Simulation summary

(001) V4Rh surface [C2/m], 10.5 Å thin film / DFT-PBEsol / work function 3.89 eV
(0001) MgCu2Zn4 surface [R-3m], 18.5 Å thin film / DFT-r2SCAN / calculated band gap 0.00 eV
ordered Sr0.5Ca1.5SnO4 [Amm2] / DFT-HSE06 / density 4.857 g/cm³ / mean distance to the nearest neighbour 2.083 Å / lattice constant a 5.685 Å / lattice constant b 5.684 Å / lattice constant c 12.13 Å / mean distance from Sr to its nearest neighbour 2.287 Å
Ti2Au2AlGa3 [Fmmm] / PET-MAD-S 1.6 (machine-learned potential) / bulk modulus 107 GPa